First-principles data

r2SCAN run on amorphous InGaZnO_x (In/Ga/Zn molar ratio 3/2/1), O atom (bonded to 2 In and 2 Ga; 2.94 Å from the defect) at an O vacancy holding two H (charge 0; as two H on metals; the missing O was bonded to 1 In and 2 Ga; nearest metals Ga at 2.1 Å, In at 2.1 Å, Ga at 2.4 Å, Ga at 3.2 Å and In at 3.7 Å) (remark: not checked against measurements; a learned potential made the glass; with the core hole its sign may differ) finished: initial-state O 1s core-level shift (CLS) from the mean O binding energy in the defect-free film = -0.01 eV, initial-state O 1s core-level shift (CLS) from the same atom's binding energy in the pristine structure = 0.14 eV
r2SCAN run on amorphous InGaZnO_x (In/Ga/Zn molar ratio 1/1/2), O atom (bonded to 1 In, 1 Ga and 2 Zn; 3.27 Å from the defect) at an O vacancy (charge 0; the missing O was bonded to 1 Ga and 2 Zn; nearest metals Zn at 1.6 Å, Ga at 1.6 Å, Zn at 2.1 Å, Zn at 3.3 Å and Ga at 3.3 Å) (remark: not checked against measurements; a learned potential made the glass; includes a lasting rearrangement of the glass; with the core hole its sign may differ) finished: initial-state O 1s core-level shift (CLS) from the mean O binding energy in the defect-free film = -0.15 eV, initial-state O 1s core-level shift (CLS) from the same atom's binding energy in the pristine structure = -0.05 eV
r2SCAN run on indium zinc oxide (amorphous, 1 In per 3 Zn), O atom (bonded to 3 In and 1 Zn; 3.78 Å from the defect) at interstitial H (charge -1; as H on metal; nearest metals Zn at 1.6 Å, Zn at 1.7 Å, Zn at 2.7 Å, In at 2.9 Å and Zn at 3.2 Å) (remark: not checked against measurements; a learned potential made the glass; usually not the lowest form at this charge; includes a lasting rearrangement of the glass; without the cell's charged background, about 0.2 eV higher per unit of positive charge; with the core hole its sign may differ) finished: initial-state O 1s core-level shift (CLS) from the mean O binding energy in the defect-free film = 0.28 eV, initial-state O 1s core-level shift (CLS) from the same atom's binding energy in the pristine structure = 0.00 eV
r2SCAN run on amorphous InGaZnO_x (In/Ga/Zn molar ratio 2/1/3), O atom (bonded to 4 In; 3.80 Å from the defect) at an O vacancy holding two H (charge 0; as two H on metals; the missing O was bonded to 3 In and 1 Zn; nearest metals In at 2.0 Å, Zn at 2.3 Å, In at 2.5 Å, In at 2.5 Å and Zn at 2.6 Å) (remark: not checked against measurements; a learned potential made the glass; with the core hole its sign may differ) finished: initial-state O 1s core-level shift (CLS) from the mean O binding energy in the defect-free film = 0.06 eV, initial-state O 1s core-level shift (CLS) from the same atom's binding energy in the pristine structure = 0.00 eV
r2SCAN run on amorphous In-Ga oxide (In:Ga = 1:1), O atom (bonded to 3 Ga; 3.08 Å from the defect) at an O vacancy holding one H (charge -1; as H on metal; the missing O was bonded to 3 In and 1 Ga; nearest metals Ga at 1.5 Å, In at 2.4 Å, In at 2.4 Å, In at 2.5 Å and Ga at 3.6 Å) (remark: not checked against measurements; a learned potential made the glass; it may ionize in a larger cell; metals trap two of the electrons, and in HSE06 such forms are almost never as stable as charge +1; without the cell's charged background, about 0.2 eV higher per unit of positive charge; with the core hole its sign may differ) finished: initial-state O 1s core-level shift (CLS) from the mean O binding energy in the defect-free film = 0.78 eV, initial-state O 1s core-level shift (CLS) from the same atom's binding energy in the pristine structure = -0.31 eV
r2SCAN run on amorphous In-Ga-Zn oxide (In:Ga:Zn = 2:1:1), O atom (bonded to 1 In and 2 Ga; 2.61 Å from the defect) at an O vacancy (charge 0; the missing O was bonded to 1 In and 2 Ga; nearest metals In at 1.6 Å, Ga at 1.7 Å, Ga at 2.2 Å, Zn at 3.4 Å and Zn at 3.5 Å) (remark: not checked against measurements; a learned potential made the glass; with the core hole its sign may differ) finished: initial-state O 1s core-level shift (CLS) from the mean O binding energy in the defect-free film = 0.56 eV, initial-state O 1s core-level shift (CLS) from the same atom's binding energy in the pristine structure = 0.31 eV
r2SCAN run on amorphous In-Zn oxide (In:Zn = 2:1), O atom (bonded to 3 In and 1 Zn; 2.26 Å from the defect) at interstitial H (charge -1; as a hydroxyl; nearest metals Zn at 2.4 Å, Zn at 2.5 Å, Zn at 2.5 Å, Zn at 2.6 Å and In at 3.0 Å) (remark: not checked against measurements; a learned potential made the glass; it may ionize in a larger cell; metals trap two of the electrons, and in HSE06 such forms are almost never as stable as charge +1; without the cell's charged background, about 0.2 eV higher per unit of positive charge; with the core hole its sign may differ) finished: initial-state O 1s core-level shift (CLS) from the mean O binding energy in the defect-free film = 0.01 eV, initial-state O 1s core-level shift (CLS) from the same atom's binding energy in the pristine structure = -0.05 eV
r2SCAN run on indium gallium oxide (amorphous, 1 In per 2 Ga), O atom (bonded to 1 In and 2 Ga; 3.63 Å from the defect) at interstitial H (charge +1; as a hydroxyl; nearest metals Ga at 2.3 Å, Ga at 2.4 Å, In at 2.5 Å, Ga at 3.0 Å and In at 3.0 Å) (remark: not checked against measurements; a learned potential made the glass; without the cell's charged background, about 0.2 eV higher per unit of positive charge; with the core hole its sign may differ) finished: initial-state O 1s core-level shift (CLS) from the mean O binding energy in the defect-free film = 0.07 eV, initial-state O 1s core-level shift (CLS) from the same atom's binding energy in the pristine structure = 0.09 eV
r2SCAN run on amorphous InGaZnO_x (In/Ga/Zn molar ratio 1/2/1), O atom (bonded to 1 In and 2 Ga; 3.68 Å from the defect) at an O vacancy holding one H (charge +1; as H on metal; the missing O was bonded to 1 In and 2 Ga; nearest metals Ga at 1.8 Å, Ga at 2.2 Å, In at 3.3 Å, In at 3.4 Å and Ga at 3.5 Å) (remark: not checked against measurements; a learned potential made the glass; without the cell's charged background, about 0.2 eV higher per unit of positive charge; with the core hole its sign may differ) finished: initial-state O 1s core-level shift (CLS) from the mean O binding energy in the defect-free film = 0.25 eV, initial-state O 1s core-level shift (CLS) from the same atom's binding energy in the pristine structure = -0.22 eV
r2SCAN run on amorphous InGaZnO_x (In/Ga/Zn molar ratio 1/3/2), O atom (bonded to 2 Ga and 1 Zn; 3.26 Å from the defect) at interstitial H (charge -1; as H on metal; nearest metals Zn at 1.7 Å, Zn at 1.7 Å, Ga at 2.6 Å, Ga at 3.0 Å and Zn at 3.6 Å) (remark: not checked against measurements; a learned potential made the glass; usually not the lowest form at this charge; without the cell's charged background, about 0.2 eV higher per unit of positive charge; with the core hole its sign may differ) finished: initial-state O 1s core-level shift (CLS) from the mean O binding energy in the defect-free film = -0.01 eV, initial-state O 1s core-level shift (CLS) from the same atom's binding energy in the pristine structure = -0.03 eV
r2SCAN run on indium gallium oxide (amorphous, 2 In per 1 Ga), O atom (bonded to 2 In and 2 Ga; 2.64 Å from the defect) at an O vacancy (charge +2; the missing O was bonded to 2 In and 2 Ga; nearest metals In at 2.1 Å, Ga at 2.2 Å, In at 2.2 Å, Ga at 2.5 Å and Ga at 3.7 Å) (remark: not checked against measurements; a learned potential made the glass; without the cell's charged background, about 0.2 eV higher per unit of positive charge; with the core hole its sign may differ) finished: initial-state O 1s core-level shift (CLS) from the mean O binding energy in the defect-free film = 0.36 eV, initial-state O 1s core-level shift (CLS) from the same atom's binding energy in the pristine structure = 0.43 eV
r2SCAN run on amorphous InGaZnO_x (In/Ga/Zn molar ratio 4/1/1), O atom (bonded to 3 In and 1 Ga; 2.66 Å from the defect) at an O vacancy with one H 2.9 Å away (charge -1; as H on metal; the missing O was bonded to 3 In and 1 Zn; the metals nearest to the vacant site are In at 1.9 Å, In at 2.1 Å, Zn at 2.2 Å, In at 2.2 Å and In at 3.6 Å) (remark: not checked against measurements; a learned potential made the glass; it may ionize in a larger cell; metals trap two of the electrons, and in HSE06 such forms are almost never as stable as charge +1; without the cell's charged background, about 0.2 eV higher per unit of positive charge; with the core hole its sign may differ) finished: initial-state O 1s core-level shift (CLS) from the mean O binding energy in the defect-free film = 0.47 eV, initial-state O 1s core-level shift (CLS) from the same atom's binding energy in the pristine structure = -0.17 eV
r2SCAN run on amorphous InGaZnO_x (In/Ga/Zn molar ratio 3/1/2), O atom (bonded to 2 In and 1 Zn; 2.75 Å from the defect) at interstitial H (charge -1; as H on metal; nearest metals Zn at 1.7 Å, In at 1.8 Å, In at 2.8 Å, In at 2.8 Å and Ga at 3.4 Å) (remark: not checked against measurements; a learned potential made the glass; usually not the lowest form at this charge; without the cell's charged background, about 0.2 eV higher per unit of positive charge; with the core hole its sign may differ) finished: initial-state O 1s core-level shift (CLS) from the mean O binding energy in the defect-free film = -0.79 eV, initial-state O 1s core-level shift (CLS) from the same atom's binding energy in the pristine structure = -0.29 eV
r2SCAN run on amorphous InGaZnO_x (In/Ga/Zn molar ratio 1/3/6), O atom (bonded to 1 In and 2 Ga; 3.75 Å from the defect) at interstitial H (charge +1; as a hydroxyl; nearest metals Zn at 2.4 Å, Zn at 2.4 Å, Zn at 2.6 Å, Ga at 2.8 Å and Zn at 2.8 Å) (remark: not checked against measurements; a learned potential made the glass; includes a lasting rearrangement of the glass; without the cell's charged background, about 0.2 eV higher per unit of positive charge; with the core hole its sign may differ) finished: initial-state O 1s core-level shift (CLS) from the mean O binding energy in the defect-free film = 0.25 eV, initial-state O 1s core-level shift (CLS) from the same atom's binding energy in the pristine structure = 0.06 eV
r2SCAN run on gallium zinc oxide (amorphous, 1 Ga per 5 Zn), O atom (bonded to 2 Ga and 2 Zn; 3.13 Å from the defect) at interstitial H (charge -1; as H on metal; nearest metals Zn at 1.6 Å, Ga at 2.6 Å, Zn at 2.7 Å, Zn at 3.0 Å and Ga at 3.0 Å) (remark: not checked against measurements; a learned potential made the glass; usually not the lowest form at this charge; includes a lasting rearrangement of the glass; without the cell's charged background, about 0.2 eV higher per unit of positive charge; with the core hole its sign may differ) finished: initial-state O 1s core-level shift (CLS) from the mean O binding energy in the defect-free film = 0.30 eV, initial-state O 1s core-level shift (CLS) from the same atom's binding energy in the pristine structure = 0.02 eV
r2SCAN run on indium gallium oxide (amorphous, 1 In per 5 Ga), O atom (bonded to 3 Ga; 3.69 Å from the defect) at an O vacancy (charge 0; the missing O was bonded to 1 In and 2 Ga; nearest metals Ga at 1.3 Å, Ga at 1.8 Å, In at 2.4 Å, Ga at 3.3 Å and Ga at 3.6 Å) (remark: not checked against measurements; a learned potential made the glass; with the core hole its sign may differ) finished: initial-state O 1s core-level shift (CLS) from the mean O binding energy in the defect-free film = 0.24 eV, initial-state O 1s core-level shift (CLS) from the same atom's binding energy in the pristine structure = -0.03 eV